Q: What does r²SCAN give for a neutral Bi vacancy (V_Bi) (site 1 of 3) in Bi4Au2Rh (No. 12) (supercell size: 28 atoms, reference: pure elements)?
A: The ΔE_f is 1.45 eV.

Task: estimate the r²SCAN result for the (10-10) Al4NiRh2Ir surface (No. 166) (slab thickness = 3.6 Å).
Answer: near-Fermi-level density of states (DOS, window half-width ≈ 0.2 eV) 0.340 states/eV per atom

Task: estimate the GGA-PBEsol result for Cr2Rh3Zn (P4/mmm).
Answer: near-Fermi-level density of states (DOS, window half-width ≈ 0.2 eV) 1.072 states/eV per atom, spin polarization near the Fermi level 81.24 %, isotropic shear modulus μ (Hill approximation) 53.66 GPa, E_VRH 148.9 GPa, elastic stiffness c11 236.0 GPa and elastic stiffness c12 222.4 GPa

Task: estimate the HSE12 result for the (11-20) surface of RbCaCO3F (P-6m2) (7.7 Å film).
Answer: theoretical band gap 5.71 eV

Task: estimate the r2SCAN+rVV10 result for the (100) MnInF3 surface (No. 12) (slab thickness = 21.6 Å) (remark: not the ground state).
Answer: net magnetic moment μ 1.00 Bohr magnetons per atom

Task: estimate the RS-DDH result for a neutral Li interstitial in CsClF6 (R-3) (24-atom cell).
Answer: theoretical widest band gap in the vicinity of the Fermi level 5.324 eV, theoretical highest occupied to lowest unoccupied eigenvalue gap 5.324 eV, net μ_spin per cell 1 Bohr magnetons and maximum atom-resolved spin moment 0.526 Bohr magnetons

Q: What does HSE06 give for the (100) surface of KCuFCl2 (I4/mcm) (10.5 Å film)?
A: The theoretical band gap is 0.00 eV.

Task: estimate the r²SCAN result for N replacing O (N_O) in β-ZnCePO (substitution level 1/8).
Answer: near-Fermi-level density of states (DOS, window half-width ≈ 0.4 eV) 0.401 states/eV per atom, spin polarization near the Fermi level 95.79 %, net μ_spin per cell 7 Bohr magnetons and maximum atom-resolved spin moment 0.872 Bohr magnetons